Relaxed structures from a DFT study of an O vacancy holding one H in amorphous In-Sn-Zn oxide (In:Sn:Zn = 1:1:1)

They can include metastable forms and reference structures, such as a clean host or a free molecule. Learned potentials proposed many of the starting structures, and made any amorphous part.

A periodic cell (HIn20O89Sn20Zn20, charge +1), relaxed in r2SCAN:
150
Lattice="12.3666 0 0 0 12.3666 0 0 0 12.3666" pbc="T T T"
O 1.041 7.112 0.05
O 5.541 9.952 0.094
O 2.011 10.996 0.105
O 2.666 2.114 0.187
O 3.152 5.29 0.22
Zn 0.885 9.285 0.199
O 0.55 4.12 0.418
O 9.628 0.124 0.563
In 4.318 3.409 0.633
O 4.155 7.816 0.642
O 8.879 9.136 0.667
O 5.822 4.812 0.765
O 11.547 10.069 0.825
Zn 9.147 5.277 0.987
O 0.483 0.753 1.191
Sn 7.891 1.008 1.2
O 10.8 6.616 1.231
Zn 7.231 9.906 1.204
O 4.104 11.786 1.401
O 5.987 1.989 1.549
Sn 2.623 6.783 1.481
O 10.317 3.914 1.619
Sn 1.408 2.534 1.732
O 2.158 8.729 1.912
In 4.364 9.546 1.948
Sn 2.118 11.917 1.943
Sn 11.955 5.15 2.106
Zn 6.069 6.642 2.125
O 7.175 11.735 2.128
In 11.288 11.901 2.082
In 10.331 8.742 2.196
O 3.098 3.544 2.342
Zn 6.747 3.725 2.259
O 7.725 5.444 2.312
Zn 5.325 0.402 2.481
O 6.258 8.746 2.567
O 1.423 5.804 2.773
O 4.098 6.422 2.902
O 8.393 1.836 2.952
O 0.125 3.357 3.049
O 0.723 11.007 3.025
O 2.354 1.176 3.093
O 10.106 10.638 3.227
In 10.295 2.779 3.319
O 12.03 8.363 3.514
O 3.281 10.459 3.548
O 8.853 7.913 3.553
O 11.037 0.88 3.723
Zn 9.007 6.016 3.679
O 5.429 3.861 3.77
Sn 3.352 4.772 3.843
Sn 1.499 9.259 3.751
O 10.953 5.495 3.882
In 8.003 12.337 4.219
O 5.764 0.28 4.388
O 6.315 6.84 4.52
Sn 7.223 8.704 4.474
Zn 11.218 10.073 4.733
Zn 2.101 1.651 4.942
Zn 5.312 2.115 4.893
Zn 11.232 7.158 4.915
O 2.42 7.813 4.907
O 8.371 4.755 4.987
Zn 4.567 11.089 4.973
O 2.02 3.8 5.053
Zn 0.132 4.38 5.095
O 8.054 10.451 5.085
O 5.399 9.348 5.201
Sn 6.367 4.972 5.262
In 4.407 7.529 5.349
O 10.955 3.056 5.387
O 4.259 5.392 5.576
O 0.742 9.777 5.598
Sn 10.986 0.919 5.729
O 8.911 1.117 5.732
O 10.474 8.621 5.838
O 3.745 1.99 6.022
O 0.713 0.865 6.118
O 6.359 3.161 6.147
O 0.008 6.093 6.152
O 10.79 11.332 6.278
In 9.559 4.107 6.512
O 7.754 8.339 6.585
O 3.508 11.528 6.56
In 1.294 7.862 6.686
Sn 9.193 9.814 6.747
In 1.49 11.194 6.89
In 2.81 3.745 7.073
O 6.755 5.585 7.241
O 0.643 3.694 7.585
O 2.228 5.885 7.59
O 4.748 7.65 7.571
In 4.297 0.692 7.735
Zn 8.6 1.24 7.696
O 10.771 1.307 7.786
O 2.384 9.346 7.847
O 8.427 11.422 7.821
O 8.423 3.242 7.998
Sn 6.388 3.703 8.056
O 10.44 5.119 8.102
Sn 6.824 7.428 8.112
Zn 4.287 9.806 8.072
Sn 0.046 5.53 8.192
In 0.476 1.737 8.276
O 4.483 4.368 8.266
O 2.703 1.95 8.421
O 5.496 11.29 8.376
O 0.259 7.51 8.476
O 10.254 9.677 8.488
In 10.755 11.665 8.538
O 5.887 1.795 8.584
O 0.553 11.925 8.596
Sn 3.817 6.184 8.761
H 6.564 8.933 9.076
O 8.18 6.716 9.364
Zn 11.586 8.747 9.445
Sn 7.199 11.351 9.455
O 8.193 0.821 9.67
In 9.228 4.524 9.737
Zn 2.108 8.826 9.731
O 7.01 3.892 10.023
O 5.378 6.625 10.011
O 2.431 4.128 10.064
O 2.693 7 10.197
O 4.007 9.545 10.238
O 2.992 0.137 10.336
O 0.717 1.776 10.442
O 12.225 5.415 10.363
Sn 2.787 2.182 10.488
O 10.337 2.96 10.534
Sn 6.546 1.853 10.561
O 0.64 9.708 10.563
O 8.202 10.115 10.641
O 10.976 11.985 10.623
In 0.883 11.875 10.782
O 10.564 8.312 11.02
O 6.095 12.285 11.003
Zn 9.718 1.236 11.074
O 4.749 2.603 11.062
In 8.547 7.931 11.074
Zn 11.997 3.291 11.272
Sn 1.708 5.507 11.258
Sn 5.075 8.264 11.332
In 6.643 5.45 11.373
O 8.801 5.611 11.54
In 4.217 11.406 11.576
Zn 11.491 6.848 11.78
In 10.014 10.492 11.798
O 7.946 2.165 11.983
O 6.758 7.462 12.081

A periodic cell (HIn20O89Sn20Zn20, charge +1), relaxed in HSE06:
150
Lattice="12.3666 0 0 0 12.3666 0 0 0 12.3666" pbc="T T T"
O 1.045 7.113 0.027
O 5.505 9.942 0.112
O 1.976 11.028 0.094
O 2.645 2.124 0.198
O 3.118 5.298 0.219
Zn 0.876 9.303 0.207
O 0.521 4.107 0.436
O 9.634 0.113 0.567
In 4.276 3.444 0.591
O 5.809 4.791 0.705
O 4.149 7.797 0.654
O 8.875 9.153 0.665
O 11.531 10.075 0.827
Zn 9.136 5.279 0.975
O 0.465 0.796 1.219
Sn 7.906 0.997 1.219
O 10.786 6.61 1.224
Zn 7.216 9.899 1.213
O 4.072 11.785 1.406
Sn 2.597 6.774 1.486
O 6.033 1.989 1.579
Sn 1.402 2.572 1.743
O 10.288 3.924 1.671
O 2.157 8.721 1.909
In 4.339 9.538 1.946
Sn 2.095 11.976 1.897
Sn 11.927 5.157 2.105
O 7.165 11.732 2.115
In 11.299 11.902 2.091
Zn 6.684 3.763 2.225
Zn 6.069 6.679 2.184
In 10.317 8.766 2.205
O 3.1 3.572 2.333
O 7.698 5.453 2.296
Zn 5.335 0.391 2.466
O 6.238 8.758 2.588
O 1.374 5.821 2.742
O 4.072 6.403 2.902
O 8.474 1.736 2.972
O 0.769 11.015 2.994
O 2.348 1.201 3.082
O 0.123 3.381 3.062
O 10.125 10.65 3.226
In 10.332 2.741 3.323
O 8.833 7.921 3.537
O 12.039 8.404 3.509
O 3.317 10.4 3.577
O 11.115 0.877 3.748
Zn 8.996 6.013 3.667
Sn 1.52 9.275 3.746
O 5.429 3.875 3.795
Sn 3.405 4.75 3.859
O 10.946 5.525 3.88
In 7.993 12.332 4.236
O 5.772 0.281 4.388
O 6.314 6.845 4.516
Sn 7.228 8.705 4.484
Zn 11.235 10.074 4.736
Zn 2.105 1.654 4.944
Zn 5.329 2.109 4.923
Zn 11.262 7.176 4.905
O 2.427 7.826 4.914
O 8.361 4.802 5.025
Zn 4.576 11.071 4.988
O 2.049 3.822 5.058
Zn 0.144 4.398 5.06
O 8.065 10.447 5.077
O 5.426 9.335 5.239
Sn 6.367 4.991 5.287
In 4.407 7.543 5.347
O 10.943 3.061 5.39
O 4.282 5.419 5.577
O 0.766 9.784 5.593
Sn 10.993 0.917 5.739
O 8.926 1.1 5.738
O 10.46 8.628 5.818
O 3.747 2.005 6.037
O 0.716 0.87 6.131
O 6.36 3.184 6.163
O 0.02 6.091 6.153
O 10.791 11.337 6.276
In 9.561 4.118 6.511
O 7.769 8.344 6.586
O 3.504 11.554 6.561
In 1.313 7.856 6.687
Sn 9.203 9.818 6.738
In 1.506 11.186 6.888
In 2.804 3.742 7.093
O 6.732 5.594 7.262
O 0.662 3.692 7.615
O 2.241 5.88 7.595
O 4.76 7.646 7.573
In 4.298 0.699 7.736
Zn 8.615 1.249 7.696
O 10.787 1.293 7.788
O 2.399 9.341 7.841
O 8.433 11.404 7.82
O 8.421 3.263 7.996
Sn 6.382 3.708 8.07
O 10.449 5.101 8.11
Sn 6.835 7.441 8.1
Zn 4.306 9.794 8.097
Sn 0.049 5.528 8.181
In 0.49 1.724 8.264
O 4.477 4.375 8.272
O 2.708 1.936 8.434
O 5.504 11.295 8.367
O 0.259 7.502 8.455
O 10.271 9.676 8.461
In 10.763 11.654 8.527
O 5.872 1.808 8.587
O 0.556 11.909 8.578
Sn 3.835 6.195 8.743
H 6.551 8.935 9.056
O 8.158 6.729 9.368
Zn 11.581 8.734 9.439
Sn 7.201 11.353 9.438
O 8.171 0.818 9.649
In 9.236 4.493 9.739
Zn 2.111 8.813 9.723
O 6.994 3.875 10.027
O 5.357 6.629 10.031
O 2.419 4.088 10.111
O 2.691 6.978 10.169
O 12.244 5.411 10.345
O 4.016 9.528 10.253
O 2.985 0.121 10.355
O 0.716 1.742 10.425
Sn 2.773 2.153 10.499
Sn 6.531 1.835 10.559
O 10.335 2.954 10.558
O 0.646 9.696 10.556
O 8.203 10.124 10.621
O 10.968 11.962 10.606
In 0.88 11.85 10.747
In 8.54 7.958 11.048
O 10.551 8.308 11.013
O 6.081 12.267 10.971
Zn 9.705 1.223 11.071
O 4.732 2.546 11.079
Sn 1.708 5.516 11.238
Zn 12.022 3.273 11.254
In 6.655 5.468 11.348
Sn 5.063 8.25 11.353
O 8.794 5.589 11.518
In 4.221 11.399 11.576
Zn 11.493 6.859 11.786
In 10.004 10.503 11.808
O 7.931 2.101 11.973
O 6.767 7.481 12.05

A periodic cell (HIn20O89Sn20Zn20, net moment 1 μB), relaxed in r2SCAN:
150
Lattice="12.3666 0 0 0 12.3666 0 0 0 12.3666" pbc="T T T"
O 1.034 7.074 0.03
O 5.593 9.982 0.135
O 1.988 10.975 0.119
O 2.68 2.073 0.195
O 3.157 5.247 0.157
Zn 0.908 9.243 0.201
O 0.574 4.096 0.405
O 4.18 7.851 0.53
O 9.63 0.108 0.592
In 4.32 3.386 0.638
O 8.89 9.13 0.663
O 5.854 4.742 0.773
O 11.567 10.014 0.823
Zn 9.147 5.254 0.969
O 0.488 0.717 1.231
Sn 7.889 1.007 1.203
O 10.811 6.601 1.2
Zn 7.268 9.936 1.22
Sn 2.699 6.767 1.397
O 4.089 11.779 1.393
O 5.982 1.956 1.53
O 10.362 3.901 1.556
Sn 1.438 2.495 1.741
Zn 6.143 6.66 1.868
O 2.174 8.682 1.899
In 4.393 9.495 1.92
Sn 2.124 11.863 1.979
Sn 11.998 5.146 2.068
In 11.297 11.825 2.088
In 10.354 8.669 2.175
O 7.194 11.754 2.173
Zn 6.777 3.697 2.27
O 7.751 5.43 2.311
O 3.112 3.523 2.356
Zn 5.303 0.391 2.466
O 6.302 8.721 2.535
O 1.484 5.801 2.729
O 4.172 6.388 2.793
O 8.368 1.918 2.934
O 0.145 3.339 3.027
O 0.728 10.942 3.047
O 2.367 1.14 3.115
In 10.342 2.753 3.24
O 10.172 10.518 3.229
O 12.058 8.287 3.528
O 3.284 10.432 3.505
O 8.872 7.884 3.562
O 10.955 0.82 3.689
Zn 9.029 5.982 3.679
O 5.439 3.841 3.751
Sn 3.337 4.836 3.811
O 10.982 5.465 3.841
Sn 1.536 9.184 3.758
In 7.923 0.075 4.245
O 5.727 0.308 4.383
Sn 7.231 8.727 4.421
O 6.387 6.867 4.662
Zn 11.251 9.959 4.739
Zn 5.255 2.141 4.878
Zn 11.26 7.122 4.934
O 2.51 7.791 4.932
Zn 2.126 1.642 4.961
O 2.039 3.815 5.039
O 8.394 4.707 4.981
O 8.057 10.513 5.013
Zn 4.538 11.082 4.961
Zn 0.149 4.368 5.068
O 5.423 9.384 5.116
Sn 6.366 4.944 5.229
O 11.016 2.994 5.318
O 4.287 5.401 5.546
In 4.507 7.56 5.521
O 0.738 9.708 5.596
Sn 11.007 0.883 5.695
O 8.919 1.186 5.742
O 10.375 8.541 5.883
O 0.704 0.829 6.091
O 3.737 2.012 6.051
O 6.38 3.121 6.127
O 0.041 6.064 6.121
O 10.773 11.308 6.239
In 9.51 3.793 6.447
O 3.453 11.585 6.483
In 1.404 7.815 6.738
O 7.687 8.514 6.664
Sn 9.172 9.938 6.686
In 1.471 11.155 6.885
In 2.801 3.759 7.085
O 6.841 5.527 7.205
Sn 8.45 6.797 7.388
O 0.596 3.657 7.554
O 2.216 5.832 7.619
O 4.479 7.771 7.624
In 4.27 0.645 7.744
Zn 8.553 1.152 7.731
O 10.767 1.286 7.754
O 8.357 11.462 7.806
O 2.278 9.415 7.909
O 8.41 3.138 8.03
Sn 6.376 3.67 8.04
O 10.354 5.064 7.996
O 4.503 4.394 8.233
Sn 0.016 5.5 8.152
Zn 4.272 9.672 8.236
In 0.479 1.718 8.28
O 2.689 1.931 8.418
O 0.136 7.483 8.392
O 10.234 9.709 8.437
O 5.449 11.217 8.403
O 5.873 1.753 8.573
In 10.763 11.675 8.568
O 0.538 11.924 8.591
Sn 3.876 6.234 8.759
O 8.349 6.677 9.339
Zn 11.549 8.743 9.413
Sn 7.155 11.288 9.487
O 8.176 0.759 9.716
In 9.243 4.437 9.767
Zn 2.064 8.831 9.798
H 6.353 8.932 9.941
O 7.015 3.843 10.001
O 2.359 4.056 10.042
O 2.55 6.965 10.086
O 5.207 6.488 10.234
O 2.983 0.118 10.335
O 12.179 5.38 10.329
O 3.852 9.563 10.346
O 0.71 1.73 10.454
Sn 2.782 2.15 10.494
O 10.372 2.886 10.512
Sn 6.534 1.818 10.557
O 0.555 9.705 10.575
O 8.297 10.123 10.61
O 10.982 11.981 10.644
In 0.884 11.855 10.79
O 10.523 8.277 10.986
O 6.059 12.26 11.007
Zn 9.704 1.191 11.102
O 4.745 2.594 11.051
In 8.487 7.927 11.068
Sn 1.701 5.49 11.2
Sn 5.235 8.329 11.237
Zn 12.014 3.251 11.285
In 6.596 5.391 11.351
O 8.767 5.536 11.524
In 4.18 11.365 11.594
Zn 11.481 6.826 11.731
In 10.06 10.443 11.788
O 7.946 2.149 11.976
O 6.8 7.354 12.212

A periodic cell (HIn20O89Sn20Zn20, net moment 1 μB), relaxed in HSE06:
150
Lattice="12.3666 0 0 0 12.3666 0 0 0 12.3666" pbc="T T T"
O 1.026 7.082 0.021
O 1.974 10.989 0.122
O 2.672 2.121 0.195
O 3.106 5.276 0.159
Zn 0.9 9.247 0.205
O 5.545 9.97 0.162
O 0.552 4.081 0.433
In 4.275 3.49 0.549
O 9.663 0.098 0.602
O 5.858 4.78 0.622
O 4.228 7.79 0.589
O 8.886 9.187 0.671
O 11.567 10.014 0.848
Zn 9.148 5.213 0.904
Sn 7.938 1.022 1.226
O 10.786 6.583 1.192
Zn 7.245 9.963 1.239
O 0.509 0.753 1.259
Sn 2.664 6.76 1.421
O 4.079 11.819 1.384
O 6.074 1.997 1.55
O 10.343 3.891 1.613
Zn 6.127 6.696 1.74
Sn 1.46 2.524 1.766
O 2.192 8.677 1.903
In 4.384 9.478 1.937
Sn 2.133 11.9 1.961
Sn 11.969 5.148 2.07
O 7.19 11.771 2.138
In 11.335 11.843 2.113
Zn 6.678 3.79 2.191
O 7.737 5.442 2.24
In 10.34 8.702 2.194
O 3.141 3.547 2.336
Zn 5.33 0.425 2.428
O 6.295 8.731 2.543
O 1.432 5.804 2.707
O 4.13 6.362 2.804
O 8.499 1.773 2.973
O 0.158 3.362 3.044
O 0.77 10.95 3.025
O 2.379 1.161 3.12
O 10.185 10.561 3.23
In 10.392 2.715 3.267
O 8.858 7.89 3.539
O 12.067 8.321 3.518
O 3.303 10.419 3.496
Zn 9.009 5.976 3.623
O 11.117 0.838 3.731
O 5.444 3.867 3.766
Sn 3.386 4.806 3.829
O 10.969 5.493 3.84
Sn 1.548 9.198 3.753
In 7.93 0.029 4.235
O 5.744 0.311 4.36
Sn 7.224 8.708 4.418
O 6.38 6.876 4.7
Zn 11.267 9.981 4.74
Zn 5.276 2.133 4.891
Zn 11.261 7.14 4.925
O 2.507 7.812 4.945
Zn 2.132 1.625 4.979
O 2.059 3.838 5.046
Zn 0.156 4.385 5.04
O 8.381 4.779 5.009
O 8.059 10.478 4.997
Zn 4.551 11.078 4.955
O 5.427 9.372 5.121
Sn 6.366 4.961 5.248
O 10.981 3.014 5.352
In 4.499 7.566 5.53
O 4.305 5.413 5.555
O 0.763 9.723 5.585
Sn 11.01 0.886 5.719
O 8.94 1.11 5.724
O 10.38 8.574 5.841
O 0.705 0.846 6.125
O 3.746 2.037 6.06
O 6.389 3.137 6.123
O 0.007 6.049 6.145
O 10.781 11.309 6.254
O 3.437 11.632 6.447
In 9.53 3.924 6.462
In 1.399 7.808 6.735
O 7.695 8.514 6.662
Sn 9.18 9.925 6.669
In 1.492 11.145 6.882
In 2.788 3.758 7.1
O 6.813 5.503 7.243
O 0.598 3.661 7.61
O 2.218 5.829 7.617
Sn 8.299 6.844 7.563
O 4.5 7.747 7.633
In 4.259 0.647 7.734
Zn 8.578 1.134 7.691
O 10.781 1.253 7.771
O 8.349 11.428 7.791
O 2.3 9.401 7.891
O 8.425 3.132 7.987
Sn 6.362 3.637 8.036
O 10.333 5.076 8.095
O 4.495 4.387 8.244
Sn 0.006 5.503 8.169
In 0.487 1.7 8.28
Zn 4.292 9.638 8.274
O 2.691 1.922 8.427
O 0.142 7.482 8.385
O 10.223 9.688 8.422
O 5.439 11.209 8.385
In 10.788 11.636 8.549
O 5.849 1.742 8.568
O 0.554 11.897 8.576
Sn 3.874 6.226 8.756
Zn 11.534 8.73 9.418
O 7.971 6.872 9.469
Sn 7.144 11.304 9.452
O 8.147 0.763 9.671
In 9.285 4.199 9.778
Zn 2.054 8.81 9.776
O 7.013 3.792 9.976
H 6.318 9.001 10.004
O 2.345 4.027 10.101
O 2.53 6.942 10.06
O 2.99 0.102 10.346
O 12.187 5.39 10.323
O 5.147 6.493 10.271
O 0.738 1.671 10.444
O 3.832 9.539 10.376
Sn 2.781 2.123 10.498
O 10.46 2.752 10.529
Sn 6.519 1.791 10.556
O 0.56 9.691 10.57
O 8.311 10.22 10.619
O 11.001 11.934 10.618
In 0.907 11.819 10.757
O 10.495 8.283 10.987
O 6.039 12.239 10.966
Zn 9.694 1.101 11.091
O 4.736 2.547 11.053
In 8.447 8.11 11.065
Sn 1.678 5.505 11.191
In 6.702 5.466 11.214
Zn 12.079 3.161 11.328
Sn 5.207 8.315 11.266
O 8.839 5.401 11.423
In 4.18 11.356 11.602
Zn 11.44 6.812 11.724
In 10.083 10.478 11.826
O 7.961 2.071 11.944
O 6.831 7.372 12.194

A periodic cell (HIn20O89Sn20Zn20, charge -1), relaxed in r2SCAN:
150
Lattice="12.3666 0 0 0 12.3666 0 0 0 12.3666" pbc="T T T"
O 1.074 7.108 0.039
O 5.599 9.98 0.134
O 1.96 10.973 0.119
O 2.648 2.066 0.2
O 3.169 5.242 0.195
Zn 0.895 9.246 0.198
O 0.554 4.083 0.459
O 4.205 7.837 0.544
O 9.601 0.105 0.588
In 4.318 3.333 0.657
O 8.899 9.117 0.665
O 5.85 4.69 0.763
O 11.564 10.026 0.835
Zn 9.161 5.287 0.954
O 0.459 0.726 1.231
Sn 7.854 0.996 1.19
O 10.839 6.605 1.213
Zn 7.276 9.909 1.217
Sn 2.701 6.779 1.416
O 4.069 11.758 1.381
O 5.933 1.918 1.515
O 10.316 3.925 1.629
Sn 1.392 2.51 1.751
Zn 6.137 6.676 1.862
O 2.198 8.697 1.913
In 4.394 9.503 1.926
Sn 2.098 11.871 1.962
Sn 11.976 5.135 2.122
In 11.266 11.874 2.101
In 10.357 8.683 2.192
O 7.184 11.738 2.169
O 3.084 3.513 2.35
Zn 6.8 3.685 2.268
O 7.729 5.471 2.255
Zn 5.283 0.359 2.466
O 6.299 8.727 2.546
O 1.483 5.806 2.747
O 4.172 6.389 2.804
O 8.281 1.944 2.91
O 2.344 1.14 3.103
O 0.116 3.345 3.08
O 0.714 10.955 3.053
O 10.166 10.547 3.23
In 10.19 2.851 3.363
O 12.068 8.293 3.533
O 3.281 10.445 3.516
O 8.874 7.886 3.576
O 10.888 0.895 3.691
O 5.412 3.811 3.715
Zn 8.965 5.982 3.68
Sn 3.318 4.827 3.795
Sn 1.539 9.197 3.764
O 10.94 5.49 3.881
In 7.907 0.056 4.232
O 5.706 0.277 4.375
Sn 7.229 8.716 4.447
O 6.401 6.832 4.639
Zn 11.265 10.004 4.736
Zn 5.229 2.113 4.845
O 8.353 4.486 4.771
Zn 2.089 1.646 4.945
O 2.514 7.799 4.938
O 2.049 3.795 5.031
Zn 11.252 7.132 4.961
O 8.046 10.506 5.01
Zn 4.53 11.059 4.973
Zn 0.162 4.335 5.12
O 5.409 9.354 5.12
Sn 6.362 4.891 5.188
O 10.96 3.043 5.396
O 4.273 5.371 5.527
In 4.515 7.519 5.518
O 0.754 9.725 5.598
Sn 10.961 0.922 5.706
O 8.887 1.125 5.728
O 10.413 8.597 5.859
O 3.718 1.968 6.03
O 0.68 0.839 6.083
O 6.312 3.09 6.119
O 0.043 6.053 6.149
O 10.783 11.331 6.24
In 9.588 4.184 6.461
O 3.47 11.552 6.516
O 7.704 8.511 6.648
In 1.403 7.828 6.736
Sn 9.178 9.94 6.681
In 1.47 11.17 6.892
In 2.857 3.735 7.062
O 6.734 5.539 7.14
Sn 8.47 6.74 7.259
O 0.706 3.639 7.521
O 2.251 5.835 7.614
O 4.477 7.776 7.617
In 4.301 0.646 7.731
Zn 8.591 1.263 7.705
O 10.763 1.29 7.775
O 8.4 11.479 7.809
O 8.439 3.252 7.944
O 2.278 9.423 7.914
Sn 6.397 3.694 8.012
O 10.601 4.888 8.196
Sn 0.144 5.478 8.2
Zn 4.271 9.685 8.22
In 0.487 1.721 8.262
O 4.5 4.367 8.266
O 2.721 1.904 8.429
O 0.197 7.474 8.426
O 10.251 9.704 8.431
O 5.473 11.217 8.401
O 5.899 1.764 8.554
In 10.743 11.681 8.565
O 0.531 11.93 8.591
Sn 3.914 6.23 8.751
O 8.379 6.657 9.248
Zn 11.548 8.723 9.402
Sn 7.19 11.319 9.465
O 8.194 0.802 9.691
In 9.264 4.436 9.765
Zn 2.066 8.818 9.792
H 6.361 8.893 9.938
O 7.023 3.839 9.987
O 2.343 4.045 10.063
O 2.59 6.959 10.085
O 5.223 6.469 10.242
O 3.86 9.556 10.347
O 2.97 0.102 10.357
O 0.702 1.733 10.439
O 12.246 5.393 10.4
Sn 6.534 1.831 10.539
Sn 2.775 2.137 10.497
O 10.353 2.897 10.609
O 0.556 9.694 10.569
O 8.297 10.12 10.593
O 10.976 11.964 10.649
In 0.871 11.847 10.782
In 8.484 7.894 10.975
O 10.525 8.261 10.983
O 6.079 12.263 10.991
Zn 9.711 1.186 11.124
O 4.733 2.57 11.051
Sn 1.749 5.505 11.225
Sn 5.247 8.32 11.237
Zn 12.036 3.276 11.279
In 6.606 5.37 11.365
O 8.774 5.556 11.505
In 4.198 11.357 11.582
Zn 11.507 6.828 11.747
In 10.059 10.415 11.787
O 7.915 2.156 11.981
O 6.818 7.351 12.196

A periodic cell (HIn20O89Sn20Zn20, charge -1), relaxed in HSE06:
150
Lattice="12.3666 0 0 0 12.3666 0 0 0 12.3666" pbc="T T T"
O 1.084 7.116 0.021
O 1.946 10.988 0.125
O 2.636 2.089 0.206
O 3.12 5.246 0.2
Zn 0.888 9.26 0.204
O 5.553 9.966 0.151
O 0.518 4.058 0.487
O 9.627 0.098 0.597
In 4.28 3.383 0.615
O 4.262 7.772 0.587
O 5.806 4.737 0.678
O 8.896 9.152 0.676
O 11.554 10.025 0.842
Zn 9.158 5.273 0.928
Sn 7.897 1.002 1.22
O 10.829 6.586 1.207
Zn 7.259 9.923 1.222
O 0.467 0.748 1.252
Sn 2.679 6.764 1.431
O 4.059 11.797 1.373
O 6.01 1.985 1.562
O 10.286 3.922 1.683
Sn 1.392 2.53 1.762
Zn 6.115 6.726 1.778
O 2.221 8.684 1.913
In 4.384 9.488 1.932
Sn 2.104 11.907 1.944
Sn 11.951 5.131 2.124
O 7.161 11.748 2.129
In 11.293 11.875 2.114
Zn 6.692 3.786 2.226
O 7.699 5.488 2.209
In 10.34 8.71 2.205
O 3.087 3.528 2.343
Zn 5.312 0.386 2.434
O 6.291 8.733 2.553
O 1.441 5.803 2.727
O 4.127 6.37 2.823
O 8.416 1.775 2.97
O 0.753 10.954 3.022
O 2.338 1.157 3.106
O 0.117 3.358 3.091
O 10.184 10.569 3.234
In 10.261 2.785 3.365
O 12.075 8.325 3.525
O 3.301 10.43 3.504
O 8.861 7.887 3.567
O 11.038 0.887 3.736
O 5.389 3.838 3.744
Zn 8.942 5.97 3.652
Sn 3.337 4.808 3.812
Sn 1.55 9.21 3.755
O 10.933 5.51 3.881
In 7.908 0.035 4.248
O 5.719 0.286 4.362
Sn 7.227 8.705 4.45
O 6.392 6.842 4.669
Zn 11.28 10.014 4.744
O 8.308 4.525 4.791
Zn 5.238 2.111 4.866
Zn 11.258 7.146 4.95
O 2.512 7.825 4.946
Zn 2.085 1.647 4.956
O 2.052 3.814 5.041
O 8.054 10.488 4.999
Zn 4.538 11.058 4.967
Zn 0.152 4.356 5.095
O 5.419 9.352 5.124
Sn 6.341 4.91 5.218
O 10.936 3.053 5.41
O 4.269 5.393 5.536
In 4.507 7.533 5.509
O 0.777 9.744 5.588
Sn 10.972 0.917 5.733
O 8.911 1.09 5.74
O 10.413 8.61 5.845
O 3.714 1.993 6.043
O 0.684 0.849 6.117
O 6.307 3.105 6.131
O 0.046 6.06 6.155
O 10.784 11.331 6.253
In 9.569 4.214 6.452
O 3.461 11.591 6.493
O 7.721 8.507 6.638
In 1.409 7.827 6.734
Sn 9.184 9.932 6.676
In 1.489 11.163 6.894
In 2.843 3.737 7.08
O 6.708 5.531 7.171
Sn 8.433 6.735 7.28
O 0.717 3.639 7.569
O 2.252 5.833 7.624
O 4.484 7.767 7.607
In 4.296 0.654 7.724
Zn 8.609 1.259 7.704
O 10.779 1.268 7.793
O 8.396 11.448 7.807
O 8.438 3.262 7.939
O 2.296 9.418 7.9
Sn 6.388 3.683 8.022
O 10.596 4.894 8.201
Sn 0.135 5.481 8.191
Zn 4.293 9.664 8.243
In 0.5 1.705 8.263
O 4.492 4.367 8.272
O 2.726 1.891 8.447
O 0.21 7.471 8.422
O 10.255 9.693 8.419
O 5.471 11.216 8.385
O 5.878 1.765 8.558
In 10.761 11.655 8.556
O 0.541 11.91 8.583
Sn 3.927 6.231 8.733
O 8.318 6.702 9.256
Zn 11.543 8.713 9.405
Sn 7.182 11.314 9.444
O 8.17 0.791 9.666
In 9.281 4.373 9.756
Zn 2.066 8.808 9.775
O 7.008 3.806 9.986
H 6.333 8.93 9.951
O 2.345 4.019 10.111
O 2.608 6.95 10.068
O 5.217 6.481 10.236
O 2.958 0.09 10.382
O 0.708 1.703 10.43
O 12.264 5.396 10.389
O 3.852 9.542 10.369
Sn 6.521 1.803 10.537
Sn 2.768 2.114 10.508
O 10.369 2.871 10.624
O 0.565 9.687 10.565
O 8.298 10.14 10.584
O 10.974 11.937 10.635
In 0.874 11.825 10.765
In 8.477 7.954 10.925
O 10.515 8.262 10.988
O 6.06 12.239 10.954
Zn 9.705 1.16 11.113
O 4.727 2.515 11.073
Sn 1.751 5.525 11.199
Sn 5.234 8.312 11.249
Zn 12.065 3.251 11.275
In 6.643 5.396 11.305
O 8.782 5.498 11.466
In 4.193 11.353 11.587
Zn 11.505 6.83 11.754
In 10.052 10.432 11.809
O 7.913 2.083 11.967
O 6.849 7.371 12.146
